Computed values

Hf6MnAs2 (#157), neutral Mn-on-Hf antisite defect (14-fold site), 27-atom cell by SOGGA -> density of states within about 0.4 eV of the Fermi level 0.808 states/eV per atom, spin polarisation near the Fermi level 0.46 %, net spin moment of the cell 1.2 μB, largest spin moment on one atom 1.838 μB
ordered Sr0.5Ca0.5IrSi (#99) by LDA -> density of states within about 0.4 eV of the Fermi level 0.469 states/eV per atom